DFT results

the reaction C2H2* → 2 CH* on Ir(111) precovered with 16.5 Si per nm², 1.03 nm² cell; harmonic transition-state theory on optB88-vdW//rev-vdW-DF2 (remark: the same calculation in rev-vdW-DF2 missed its lab check on clean surfaces' barriers; the surface itself rearranges; the layer rearranges into a lower form than its reference; the layer has a lower arrangement that the search missed; the layer is metastable); log10 of the backward rate constant in s⁻¹ (300 °C, per site at unit coverages): -18.9
atomic H adsorbed on the clean ZrN(100) surface, coverage of 0.73 × 10¹⁴ cm⁻²; r²SCAN+rVV10 (remark: the program warned about an electronic state); net Bader charge on the adsorbate: -0.64 e; work function change on adsorption: 0.43 eV; magnitude of the adsorbate's Hirshfeld spin moment: 0.00 μB
bare monoclinic HfO2(-111), etch step Br2(g) → Br (on 1 Hf and 1 O) + Br (on 2 Hf) (Br2 breaking its Br-Br bond), 1.31 nm² cell; r²SCAN+rVV10; zero-point correction to the adsorption energy before reaction: 0.02 eV; zero-point correction to the reaction energy (from the separated reactants to the product): 0.02 eV
Heusler Ni2TiGa (Fm-3m), r2SCAN structure; PBEsol + Boltzmann transport with a constant mean free path (remark: not checked against measurements; the lattice has imaginary phonons at 295 K in one or more functionals); transverse orbital magnetoresistance Δρ/ρ (averaged over three axes, with field times mean free path at 100 T nm): 1.3 %; transverse orbital magnetoresistance Δρ/ρ (averaged over three axes, with field times mean free path at 1000 T nm): 36 %; longitudinal orbital magnetoresistance Δρ/ρ (averaged over three axes, with field times mean free path at 100 T nm): 0.86 %; longitudinal orbital magnetoresistance Δρ/ρ (averaged over three axes, with field times mean free path at 1000 T nm): 13 %
SiO₂(101) surface (α-cristobalite) bearing 4.9 OH/nm² as single silanols, reaction O-Mo(NtBu)2(NMe2)* + H → O-Mo(NtBu)2(NMeCH2)* + H2 (hydrogen abstraction by a radical; following O-H* + Mo(NtBu)2(NMe2)2 → O-Mo(NtBu)2(NMe2)* + HNMe2; the grafted Mo is bonded to one O of the surface), 1.63 nm² simulation cell; rev-vdW-DF2//r²SCAN+rVV10 (remark: not checked against measurements; no saddle was found); overall barrier (largest rise from any state to a later one, desorption included): 0.05 eV
gas-phase reaction PFCl2 → PCl2 + F; ωB97M-V//PBE0-D3(BJ); bond dissociation enthalpy at 298 K: 491.3 kJ/mol; Gibbs energy of reaction at 298 K and 1 bar: 450 kJ/mol; Gibbs energy of reaction at 500 K and 1 bar: 422 kJ/mol; Gibbs energy of reaction at 700 K and 1 bar: 394 kJ/mol
removal of one neutral hydrogen atom from a free, rearranged FeH₂⁺ ion to leave FeH⁺; ωB97M-V//ωB97X-D3(BJ) (remark: not checked against measurements); dissociation energy at 0 K: 2.73 eV
freestanding (001)-oriented brookite (Pbca) TiO₂ film 5 cation layers thick, clean slab, indexed to a 9.2 × 5.4 × 5.1 Å bulk cell; r²SCAN on r²SCAN+rVV10 geometries (remark: not checked against measurements; these methods wrongly put other TiO2 phases below rutile); energy relative to the bulk rutile (P42/mnm) phase: 328.8 meV per cation; energy of the crystal that it was cut from relative to the bulk rutile (P42/mnm) phase: -28.7 meV per cation
Bi adatom on a free-standing 1H-MoSe₂ monolayer with a V_Se2 column vacancy (top and bottom Se of the same column missing); rev-vdW-DF2 on r²SCAN+rVV10 geometries (remark: the same calculation in r2SCAN+rVV10 missed its lab check); binding energy (at its deepest site, against the free atom, positive if bound): 2.77 eV; energy relative to the free atom (at the transition state for passing through): -0.23 eV; energy relative to an adatom on the pristine sheet (at its deepest site): -2.38 eV; energy relative to an adatom on the pristine sheet (at the transition state for passing through): 0.17 eV
cubic CoSi₂ (Fm3̄m, cubic), (310) face; rev-vdW-DF2 (remark: not checked against measurements); work function: 4.82 eV; vs measured: CoSi2 (Fm-3m): work function = 4.4 eV
V–Pd pair (neutral atoms, isolated), pair energy minus the sum of the isolated-atom energies, lowest state found; scalar-relativistic MP2 (remark: not checked against measurements); interaction energy (0.3 Å apart): 7056.7 eV; interaction energy (0.35 Å apart): 4731.2 eV; interaction energy (0.4 Å apart): 3305.0 eV; interaction energy (0.45 Å apart): 2376.1 eV; interaction energy (0.5 Å apart): 1752.4 eV; interaction energy (0.6 Å apart): 988.6 eV
β-Si3N4(0001) with 6.0 NH2 and 6.0 NH per nm², etch step (*N)2SiF2 + NH3(g) → (*N)SiF2(NH2) + *NH (NH3 breaking the Si-N back bond; once the site has reacted with 1 HF; the site also has a dative bond to *NH2), 1.50 nm² cell; rev-vdW-DF2//r²SCAN+rVV10 (remark: r2SCAN+rVV10 missed its lab check on barriers; other bonds change too); reverse barrier: 1.58 eV
initially bare GaN(10-10), after adsorbing 9.1 HF per nm², removal of one surface atom as NH3(g), 0.99 nm² cell; r²SCAN+rVV10 (remark: not checked against measurements; a rebuilt layer, which a real surface needn't reach; an upper bound); removal energy (at the easiest site found, with any ligands taken from the surface): 1.97 eV
gaseous GeH2(GeH3), name: (germyl)dihydridogermanium; r²SCAN-D4//ωB97X-D3(BJ) (remark: not checked against measurements); vertical ionization energy: 8.31 eV; adiabatic ionization energy: 7.60 eV; vertical electron affinity: 1.19 eV; adiabatic electron affinity: 2.04 eV; anion vertical detachment energy: 2.67 eV
the Al vacancy on Al/Ti-terminated Cmmm Al2Ti(010), ideal cut, lowest-energy termination, with the a axis shorter than b; RPBE (remark: not checked against measurements); effective formation energy (against the bulk, stoichiometric crystal at 300 °C): 1.42 eV
polar o-HfO₂ co-doped on the cation sublattice with Al (3.12%) and V (3.12%), relaxed lattice parameters and positions (zero stress), one Hf₃₀AlVO₆₄ SQS, no configurational averaging; DFT-r2SCAN (remark: not checked against measurements); Hill bulk modulus: 190 GPa; Hill shear modulus: 101 GPa